Calculations on a neutral N-site vacancy (site 3 of 3) in N<sub>5</sub>Sc<sub>3</sub>Y<sub>2</sub> in C2/m (cell size N<sub>atoms</sub> = 30) with GGA-PBEsol yield an average displacement of first-nearest-neighbor atoms away from the defect site of 0.105 angstrom and a largest displacement of a host atom of 0.165 angstrom.

Calculations on a neutral Ga vacancy in GaAs in R-3m (28-atom cell) with r²SCAN yield an average displacement of first-nearest-neighbor atoms away from the defect site of -0.029 angstrom and a largest displacement of a host atom of 0.559 angstrom.

With GGA-PBE, we obtain for a neutral O-site vacancy (site 2 of 4) in BaO<sub>9</sub>Sr<sub>2</sub>Ti<sub>3</sub> in Cmmm (cell size N<sub>atoms</sub> = 30) an average displacement of first-nearest-neighbor atoms away from the defect site of 0.072 angstrom and a largest displacement of a host atom of 0.116 angstrom.

Calculations on a neutral Co vacancy in Co2ZrSi2 in I4/mmm (25-atom cell) with GGA-PBEsol yield an average displacement of first-nearest-neighbor atoms away from the defect site of -0.252 angstrom and a largest displacement of a host atom of 0.253 angstrom.

Calculations on a neutral N-site vacancy (next to 1 Hf and 5 Ti) in HfN<sub>4</sub>Ti<sub>3</sub> in Cmmm (cell size N<sub>atoms</sub> = 32) with GGA-PBEsol yield an average displacement of first-nearest-neighbor atoms away from the defect site of 0.083 angstrom and a largest displacement of a host atom of 0.097 angstrom.

Calculations on a neutral S-site vacancy (site 3 of 3) in S<sub>3</sub>SeW<sub>2</sub> in P-6m2 (cell size N<sub>atoms</sub> = 36) with PBE+D3(BJ) yield an average displacement of first-nearest-neighbor atoms away from the defect site of -0.029 angstrom and a largest displacement of a host atom of 0.030 angstrom.

With GGA-PBE, we obtain for a neutral O-site vacancy (next to 1 Si) in O<sub>8</sub>SiSn<sub>3</sub> in Cmmm (cell size N<sub>atoms</sub> = 24) (remark: doubtful: the result may have an error that comes from the set-up or the analysis) an average displacement of first-nearest-neighbor atoms away from the defect site of 0.242 angstrom.

Calculations on a neutral Mo-site vacancy in MoN<sub>2</sub>Ti in P-3m1 (cell size N<sub>atoms</sub> = 36) with LDA yield an average displacement of first-nearest-neighbor atoms away from the defect site of 0.066 angstrom and a largest displacement of a host atom of 0.226 angstrom.

With GGA-PBE, we obtain for a neutral In-site vacancy (3-fold site) in Cu<sub>5</sub>In<sub>3</sub>O<sub>4</sub> in P2 (cell size N<sub>atoms</sub> = 24) an average displacement of first-nearest-neighbor atoms away from the defect site of -0.031 angstrom and a largest displacement of a host atom of 1.439 angstrom.

Calculations on a neutral Cr-on-Ca antisite defect in chromatite (CaCrO<sub>4</sub>) (cell size N<sub>atoms</sub> = 36) with GGA-PBE yield an average displacement of first-nearest-neighbor atoms away from the defect site of -0.022 angstrom and a largest displacement of a host atom of 0.378 angstrom.

Calculations on a neutral Cu-site vacancy (site 2 of 2) in kesterite-type Cu<sub>2</sub>S<sub>4</sub>SnZn (cell size N<sub>atoms</sub> = 32) with GGA-PBEsol yield an average displacement of first-nearest-neighbor atoms away from the defect site of -0.074 angstrom and a largest displacement of a host atom of 0.082 angstrom.

Calculations on a neutral Pd-site vacancy in half-Heusler HfPdSn (cell size N<sub>atoms</sub> = 24) with r²SCAN yield an average displacement of first-nearest-neighbor atoms away from the defect site of -0.093 angstrom and a largest displacement of a host atom of 0.106 angstrom.

With GGA-PBEsol, we obtain for a neutral Si-site vacancy (site 3 of 3) in Ge<sub>7</sub>Si<sub>3</sub> in R3m (cell size N<sub>atoms</sub> = 40) an average displacement of first-nearest-neighbor atoms away from the defect site of -0.513 angstrom and a largest displacement of a host atom of 1.653 angstrom.

With rVV10, we obtain for a neutral Se-site vacancy (site 6 of 6) in S<sub>2</sub>Se<sub>6</sub>WZr<sub>3</sub> in P3m1 (cell size N<sub>atoms</sub> = 36) an average displacement of first-nearest-neighbor atoms away from the defect site of 0.311 angstrom and a largest displacement of a host atom of 1.530 angstrom.

Calculations on a neutral Y-on-Co antisite defect in B<sub>4</sub>Co<sub>4</sub>ScY in P4/mmm (cell size N<sub>atoms</sub> = 40) with GGA-PBE yield an average displacement of first-nearest-neighbor atoms away from the defect site of 0.362 angstrom and a largest displacement of a host atom of 0.438 angstrom.

Calculations on a neutral Al-site vacancy (site 2 of 2) in Al<sub>4</sub>InN<sub>5</sub> in R-3m (cell size N<sub>atoms</sub> = 40) with r²SCAN yield an average displacement of first-nearest-neighbor atoms away from the defect site of 0.089 angstrom and a largest displacement of a host atom of 0.090 angstrom.

Calculations on a neutral Li vacancy (6-fold site) in Li2CrO4 in Cmcm (28-atom cell) with GGA-PBEsol yield an average displacement of first-nearest-neighbor atoms away from the defect site of 0.093 angstrom and a largest displacement of a host atom of 0.103 angstrom.

Calculations on a neutral Al vacancy (next to 2 As and 2 P) in In2Al2P3As in Amm2 (32-atom cell) with GGA-PBE yield an average displacement of first-nearest-neighbor atoms away from the defect site of -0.173 angstrom and a largest displacement of a host atom of 0.248 angstrom.

With PBE+D3(BJ), we obtain for a neutral Se-site vacancy (site 3 of 4) in MoSe<sub>8</sub>W<sub>3</sub> in P-6m2 (cell size N<sub>atoms</sub> = 36) an average displacement of first-nearest-neighbor atoms away from the defect site of -0.079 angstrom and a largest displacement of a host atom of 0.089 angstrom.

With r²SCAN+D3(BJ), we obtain for a neutral Mo-site vacancy (site 2 of 2) in Mo<sub>2</sub>NbSe<sub>8</sub>W in Pmm2 (cell size N<sub>atoms</sub> = 24) an average displacement of first-nearest-neighbor atoms away from the defect site of -0.003 angstrom and a largest displacement of a host atom of 0.055 angstrom.

With r²SCAN, we obtain for a neutral S-site vacancy (site 2 of 2) in SSeZn<sub>2</sub> in P3m1 (cell size N<sub>atoms</sub> = 32) an average displacement of first-nearest-neighbor atoms away from the defect site of -0.095 angstrom and a largest displacement of a host atom of 0.723 angstrom.

Calculations on a neutral Te antisite on the W site (Te_{W}) (next to 3 S and 3 Te) in ordered WS₀.₅Se₀.₅Te in P3m1 (simulation box of 24 atoms) with r²SCAN+rVV10 yield an average displacement of first-nearest-neighbor atoms away from the defect site of 0.247 angstrom and a largest displacement of a host atom of 0.532 angstrom.

With GGA-PBEsol, we obtain for a neutral Mo-site vacancy (site 1 of 2) in Mo<sub>3</sub>RuSi<sub>8</sub> in Cmmm (cell size N<sub>atoms</sub> = 24) an average displacement of first-nearest-neighbor atoms away from the defect site of -0.119 angstrom and a largest displacement of a host atom of 0.179 angstrom.

Calculations on a neutral Nb-site vacancy in CN<sub>2</sub>Nb<sub>2</sub>Ta in Immm (cell size N<sub>atoms</sub> = 30) with GGA-PBEsol yield an average displacement of first-nearest-neighbor atoms away from the defect site of 0.006 angstrom and a largest displacement of a host atom of 0.120 angstrom.